Calculated properties

| formula | symmetry | case | theory | remark | result |
|---|---|---|---|---|---|
| monoclinic HfO2 | P21/c | Zr on Hf's site next to a vacancy of O, on the O site with 3 Hf neighbours at a mean 2.08 Å, net spin 1 μB at charge +1 and 0 μB at charge 0, in a metastable form at charge 0 | HISS | the host also self-traps holes; such values missed their lab check | PL FWHM (0 K, hole capture, initial charge 0) 0.50 eV |
| α-quartz SiO2 | P3221 | Y on Si's site, net spin 2 μB at charge +1 and 1 μB at charge 0 | HSE06 | it has rearranged away from the named sites; the same atoms are lower as another defect; such values missed their lab check | full width at half maximum of the emission band at 0 K for electron capture at charge +1 0.58 eV |
| Si | - | substitutional Pt, overall spin moment 0 μB when the defect charge is +2, 1 μB when it is +1 | HSE06 | such values missed their lab check | full width at half maximum of the emission band at 0 K for electron capture at charge +2 0.11 eV |
| 4H-SiC | P63mc | interstitial W, net spin 1 μB at charge +1 and 0 μB at charge 0 | r2SCAN | such values missed their lab check | full width at half maximum of the emission band at 0 K for electron capture at charge +1 0.33 eV; PL FWHM (0 K, hole capture, initial charge 0) 0.37 eV |
| beta-Ga2O3 | C2/m | N on O's site, on the O site with 3 Ga neighbours at a mean 1.87 Å, net spin 1 μB at charge +2 and 0 μB at charge +1, in a metastable form at charge +2 | HISS | such values missed their lab check | full width at half maximum of the emission band at 0 K for electron capture at charge +2 0.61 eV |
| GaN | - | W-on-Ga substitution, overall spin moment 0 μB when the defect charge is +3, 1 μB when it is +2 | DD-r2SCAN | such values missed their lab check | full width at half maximum of the emission band at 0 K for electron capture at charge +3 0.44 eV; PL FWHM (0 K, hole capture, initial charge +2) 0.46 eV |
| hexagonal La2O3 | P-3m1 | Mn-on-La substitution, spin magnetic moments of 3 and 4 μB in charge states +1 and 0, respectively, metastable in charge state 0 | HSE06 | one charge is never the lowest (negative U); such values missed their lab check | full width at half maximum of the emission band at 0 K for electron capture at charge +1 0.61 eV |
| bixbyite In2O3 | Ia-3 | P on O's site, net spin 1 μB at charge +4 and 0 μB at charge +3 | HISS | it has rearranged away from the named sites; one charge is never the lowest (negative U); one vibration describes it poorly; the host also self-traps holes; such values missed their lab check | PL FWHM (0 K, hole capture, initial charge +3) 0.34 eV |
| beta-Si3N4 | - | Pd-on-Si substitution, overall spin moment 1 μB when the defect charge is +1, 2 μB when it is 0 | HISS | the spin is unsure; such values missed their lab check | full width at half maximum of the emission band at 0 K for electron capture at charge +1 0.48 eV |
| hafnon (HfSiO4) | - | missing Si atom, overall spin moment 2 μB when the defect charge is -2, 1 μB when it is -3 | r2SCAN | one charge is never the lowest (negative U); the spin is unsure; such values missed their lab check | full width at half maximum of the emission band at 0 K for electron capture at charge -2 0.45 eV |
| sinoite (Si2N2O) | - | missing N atom, overall spin moment 1 μB when the defect charge is 0, 0 μB when it is -1 | HISS | the same atoms are lower as another defect; such values missed their lab check | full width at half maximum of the emission band at 0 K for electron capture at charge 0 0.67 eV; PL FWHM (0 K, hole capture, initial charge -1) 0.66 eV |
| alpha-Al2O3 | - | Br-on-O substitution, overall spin moment 0 μB when the defect charge is +5, 1 μB when it is +4 | HISS | it has rearranged away from the named sites; one charge is never the lowest (negative U); an unsure charge correction; such values missed their lab check | full width at half maximum of the emission band at 0 K for electron capture at charge +5 0.72 eV |